La3CoAl3Si2 in P-62m, hexagonal, (10-10)-oriented surface, 18.4 Å film by DFT-PBEsol → DOS within ~0.2 eV of EF 0.547 states/eV per atom
HfZr3S6 in C2/m, monoclinic by SG4 → DOS within ~0.2 eV of EF 0.463 states/eV per atom
TiNbWAl in P4mm, tetragonal, (110)-oriented surface, 11.5 Å film by DFT-r2SCAN → DOS within ~0.2 eV of EF 0.683 states/eV per atom
TiTa2Te4 in C2/m, monoclinic by optPBE-vdW → DOS within ~0.2 eV of EF 0.567 states/eV per atom, electron spin polarization in an energy window around EF 9.42 %, max. atomic spin moment ms 0.806 μB
NbVFe2 in P4/mmm, tetragonal by DFT-r2SCAN (remark: doubtful) → DOS within ~0.2 eV of EF 0.723 states/eV per atom, Fermi-surface average of vF 3.409 10⁵ m/s, electron spin polarization in an energy window around EF -18.09 %, max. atomic spin moment ms 1.460 μB
BaIn3Bi2 in C2/m, monoclinic, (110)-oriented surface, 15.9 Å film by DFT-PBEsol → DOS within ~0.2 eV of EF 0.387 states/eV per atom
BaAgSn in P4/nmm, tetragonal, (100)-oriented surface, 12.2 Å film by r2SCAN+SOC (remark: doubtful) → DOS within ~0.2 eV of EF 0.485 states/eV per atom
Mg4TiPt5 in P4/mmm, tetragonal, (110)-oriented surface, 4.1 Å film by DFT-HSE06 → DOS within ~0.2 eV of EF 0.358 states/eV per atom
ThNiSi in I4_1md, tetragonal, (110)-oriented surface, 10.0 Å film by DFT-r2SCAN → DOS within ~0.2 eV of EF 0.870 states/eV per atom
CoPt2O6, (10-10) film, about 13 Å thick (on the ordered crystal's own axes), with Se for the outermost O by DFT-r2SCAN → DOS within ~0.2 eV of EF 0.306 states/eV per atom, electron spin polarization in an energy window around EF -68.23 %, max. atomic spin moment ms 2.878 μB
MgY2S3, (100) film, about 8 Å thick ({110} on the underlying cubic axes) by DFT-r2SCAN → DOS within ~0.2 eV of EF 0.355 states/eV per atom
Hf5ZrCo4 in P4/mmm, tetragonal, (110)-oriented surface, 4.4 Å film by DFT-r2SCAN → DOS within ~0.2 eV of EF 0.802 states/eV per atom, max. atomic spin moment ms 0.906 μB
Ca3Mg2Zn2, (100) film, about 11 Å thick (on the ordered crystal's own axes), with In for the outermost Mg by DFT-HSE06 → DOS within ~0.2 eV of EF 0.677 states/eV per atom
FePt3Ga in C2/c, (100) surface, 4.4 Å film by DFT-HSE06 → DOS within ~0.2 eV of EF 0.298 states/eV per atom, electron spin polarization in an energy window around EF -6.30 %, max. atomic spin moment ms 3.741 μB
TiSe2 in P6_3/mmc, hexagonal, sheet, 1 layer by rev-vdW-DF2 → DOS within ~0.2 eV of EF 0.334 states/eV per atom
Sc2ZrN3 in Immm, orthorhombic, (001)-oriented surface, 14.3 Å film by DFT-PBEsol → DOS within ~0.2 eV of EF 0.259 states/eV per atom
Hf2CuGe2 in C2/m, monoclinic, (010)-oriented surface, 7.6 Å film by DFT-r2SCAN → DOS within ~0.2 eV of EF 0.658 states/eV per atom
LaYAgAl in P4mm, tetragonal by DFT-HSE06 → DOS within ~0.2 eV of EF 0.558 states/eV per atom, Fermi-surface average of vF 4.071 10⁵ m/s
V4GeSiN2 in P-6m2, (11-20) surface, 5.9 Å film by DFT-r2SCAN → DOS within ~0.2 eV of EF 0.888 states/eV per atom
ScHf4Zn5 in P4/mmm, tetragonal, (110)-oriented surface, 4.6 Å film by r2SCAN+SOC → DOS within ~0.2 eV of EF 0.968 states/eV per atom
Au2Ag3In2 in C2/m, (001) surface, 13.1 Å film by DFT-PBEsol (remark: doubtful) → DOS within ~0.2 eV of EF 0.388 states/eV per atom
LaAg2Al2 in I4/mmm, tetragonal by DFT-r2SCAN → DOS within ~0.2 eV of EF 0.556 states/eV per atom
RhIn2 in Fm-3m, cubic by DFT (LDA) → DOS within ~0.2 eV of EF 0.534 states/eV per atom, Fermi-surface average of vF 8.144 10⁵ m/s
Mg2PdSn2 in I4_1/amd, tetragonal by sX-LDA → DOS within ~0.2 eV of EF 0.251 states/eV per atom